Calculations on the complex formed by an interstitial H atom and a native O interstitial (H_i–O_i) in quartz (silicon dioxide) in P3221, no. 154 (charge +1, C1 symmetry) with PBEsol at r2SCAN's lattice yield a H...O separation between the hydrogen of the defect and the closest acceptor it points towards of 1.58 Å and a d(O–H) at the defect of 1.022 Å.
With HSE06 ΔSCF, we obtain for a Si atom (bonded to 1 H at 1.51 Å and 4 O at 1.71 to 1.74 Å; bonded to the added H; 3.2 Å into the amorphous SiO2 from the interface) at interstitial H (charge -1; 4.3 Å into the amorphous SiO2 from the interface) in a stack of SiO2 on Si0.75Ge0.25(001) strained to Si (remark: atoms' shifts narrowly missed their lab check; one small model of the interface; the alloy is an ordered stand-in; the frozen core made Si's shifts 12% too large in test molecules; includes this model's interface dipole) a Si 2p binding energy shift referenced to the average in the interior of defect-free Si0.75Ge0.25 of 2.21 eV.
Calculations on the reaction HfH* + 3 F* → Hf vacancy + HfHF3(g) at a top Hf atom (originally bonded to 6 F) on amorphous-phase HfF4 (1.39 nm² cell) with HSE06-D3(BJ)//r2SCAN+rVV10 (remark: not checked against measurements; one site of one small amorphous model) yield an energy to desorb the etch product of 2.54 eV.
Calculations on Hg incorporated on the Ga sublattice (Hg_Ga) in wurtzite gallium(III) nitride (charge -1) with r2SCAN yield a Hg self-force constant along the softest principal axis of 9.5 eV/Å², a Hg self-force constant in the principal direction of intermediate stiffness of 9.5 eV/Å² and a maximum principal value of the onsite force-constant tensor Φii of the mercury atom of 11.0 eV/Å².